Crystal	Symmetry	Case	Method	Remark	Surface energy per unit area [J/m²]
Ti3Sb(311) slab	No. 221	12.4 Å film	PET-OMat-S (machine-learned potential)	-	1.4
Mg4Pt2Ag(0001) slab	No. 166	14.2 Å film	r²SCAN+SOC	doubtful: it includes the strain energy of another functional's geometry	1.0